ordered Hf₁.₅Zr₂.₅CN in #5 was studied in r2SCAN, where its density equals 8.721 g/cm³, its mean distance to the nearest neighbour equals 2.248 Å, its lattice constant a equals 6.428 Å, its lattice constant b equals 9.620 Å, its lattice constant c equals 6.428 Å and its β of the conventional cell equals 90.48 °.
Co3PtPd2 in P3m1 was studied in PBEsol, where its elastic constant C13 equals 136.1 GPa, its elastic constant C33 equals 397.9 GPa, its elastic constant C44 equals 84.89 GPa, its largest spin moment on one atom equals 1.960 μB and its Poisson's ratio (Hill average) equals 0.303.
Ga₃Al₃AsSb₅ in #156 was studied in HSE06, where its calculated widest gap near the Fermi level equals 0.884 eV and its calculated gap between filled and empty levels equals 0.884 eV.
Within r2SCAN, V_Ga× (next to 4 As) in Ga₃Al₄PAs₆ in #8 (supercell of 28 atoms) is found to have a mean outward shift of the defect site's first shell of neighbours of -0.150 Å and a largest shift of a host atom of 0.236 Å.
ordered Cd₀.₆Zn₀.₄Se₀.₂Te₀.₄S₀.₄ in #6 was studied in PBEsol, where its energy of formation equals -0.49 eV/atom.
Within r2SCAN+rVV10, Te_Sb× (site 3 of 3) in a sheet of ScSbSe₂Te (supercell of 30 atoms) (remark: doubtful) is found to have a work function of 4.42 eV.
Within HSE06, AgSn4 in Ccce is found to have a volume of 25.6 Å³/atom.
YAgSnTe₃(110) in #11 (film thickness 7.6 Å) was studied in HISS+SOC, where its calculated smallest direct gap equals 1.639 eV.
Within r2SCAN+SOC, Se_Br (site 2 of 2) in Rb₂TaF₂Br₄ in #12 (1 out of 16) (remark: doubtful: it includes the strain energy of another functional's geometry) is found to have a substitution energy of 0.30 eV.
Within rev-vdW-DF2, CsPdBr₃(010) in #12 (film thickness 10.7 Å) is found to have a calculated band gap of 1.37 eV.
MgAg₃Ga₃ in #148 was studied in PBEsol, where its density of states within about 0.4 eV of the Fermi level equals 0.242 states/eV per atom, its shear modulus (Hill average) equals 27.53 GPa, its Young's modulus (Hill average) equals 72.86 GPa, its elastic constant C11 equals 93.76 GPa, its elastic constant C12 equals 37.21 GPa and its elastic constant C13 equals 49.51 GPa.
The (10-10) surface of AuZn5 in P-62m (4.1 Å film) was studied in vdW-DF2, where its density of states within about 0.2 eV of the Fermi level equals 0.383 states/eV per atom.
Within GAM, ordered CdSn₀.₅Ge₀.₅As₂(100) in #121 (film thickness 14.7 Å) (remark: doubtful: it includes the strain energy of another functional's geometry) is found to have a surface energy of 0.43 J/m2.
Within HSE06, SrAg₄(100) in #139 (film thickness 8.6 Å) is found to have a work function of 3.24 eV.
Within EAM (force field), NiAu(001) in #129 (film thickness 13.9 Å) is found to have a surface energy of 1.05 J/m2.
ordered GaAs₀.₈Sb₀.₂(100) in #82 (film thickness 9.1 Å) was studied in PBEsol, where its ionization energy equals 4.62 eV.
Within r2SCAN, Fe substituting for Ni (next to 4 Cu and 8 Ni) in Ni3Cu in C2/m (1 in 27) is found to have a density of states within about 0.4 eV of the Fermi level of 0.925 states/eV per atom, a spin polarisation near the Fermi level of -66.82 %, a net spin moment of the cell of 19.16 μB and a largest spin moment on one atom of 3.116 μB.
MgCd₂S₂Te(11-20) in #156 (film thickness 6.4 Å) was studied in PET-MAD-S 1.6 (machine-learned potential), where its surface energy equals 0.41 J/m2.
Within r2SCAN, Cu₃Al₄(11-20) in #160 (film thickness 4.1 Å) (remark: doubtful: the cells may differ in a second way, such as a distortion that only some of them made, so their differences needn't come from the stated change) is found to have a work function of 4.53 eV.
Within r2SCAN+SOC, the (010) surface of LaRuSi2 in P21/m (6.1 Å film) is found to have a density of states within about 0.2 eV of the Fermi level of 0.501 states/eV per atom.
Rb₂CaZn₂Se₄(010) in #12 (film thickness 4.1 Å) was studied in HISS (remark: doubtful: it includes the strain energy of another functional's geometry), where its surface energy equals 0.31 J/m2.
Within r2SCAN, Hᵢ× in Au₈In₃ in #12 (supercell of 33 atoms) is found to have a density of states within about 0.4 eV of the Fermi level of 0.273 states/eV per atom.
Within r2SCAN, W substituting for Nb in HfNbMo2N4 in P3m1 (1 in 4) is found to have a density of states within about 0.4 eV of the Fermi level of 0.474 states/eV per atom.
Within r2SCAN, OsRuP₄(110) in #10 (film thickness 7.5 Å) is found to have a mean distance to the nearest neighbour of 2.252 Å, a distance between the film's outermost nuclei of 5.703 Å and a shortest distance between two atoms of 2.229 Å.